LaAlGeN2O2 (P3m1); MACE-MPA-0 (machine-learned potential); lowest optical phonon at the zone centre (negative if imaginary): -128.7 cm⁻¹
4H-germanium, under +3% shear between [0001] and [11-20]; MACE-MPA-0 (machine-learned potential); lowest optical phonon at the zone centre (negative if imaginary): 57.17 cm⁻¹
PdNiK4Se4 (C2/m, no. 12); MACE-MPA-0 (machine-learned potential); lowest optical phonon at the zone centre (negative if imaginary): 53.41 cm⁻¹
CdCo3Ca2 (R-3m, no. 166); LDA; lowest optical phonon at the zone centre (negative if imaginary): 86.59 cm⁻¹
CaPt2ZnGe (P4/nmm); PET-OMat-S (machine-learned potential); lowest optical phonon at the zone centre (negative if imaginary): 45.13 cm⁻¹
GaPtIrFe (F-43m, no. 216); PBEsol; lowest optical phonon at the zone centre (negative if imaginary): 67.68 cm⁻¹
Cu2Co5 (C2/m, no. 12); SevenNet-0 (machine-learned potential); lowest optical phonon at the zone centre (negative if imaginary): 114.5 cm⁻¹
HfTa3C2 (C2/m); PET-MAD-S 1.6 (machine-learned potential); lowest optical phonon at the zone centre (negative if imaginary): 109.6 cm⁻¹